amorphous Ga2O3, O atom (bonded to 2 Ga; to 3 Ga without the defect; 3.00 Å from the defect) at an O vacancy holding two H (charge +2; as one H on metal and a hydroxyl; the missing O was bonded to 3 Ga; nearest metals Ga at 1.8 Å, Ga at 1.9 Å, Ga at 2.3 Å, Ga at 3.0 Å and Ga at 3.7 Å)
functional: DFT (r2SCAN)
remark: such values missed their lab check; a learned potential made the glass
¹⁷O NMR quadrupolar coupling parameter C_Q: 4.54 MHz
EFG asymmetry parameter η: 0.51